Crystal, Space group, Theory, Maximum phonon frequency [cm-1], Highest long-wavelength LO phonon frequency ωLO [cm-1], Average phonon wavenumber [cm-1], Debye temp. (from avg. phonon frequency) [K], Widest phononic band gap [cm-1], Zero-point energy [meV/atom]
gallium orthotantalate, C2/m, DFT (r2SCAN), 1029, 1029, 385, 739, 29, 71.6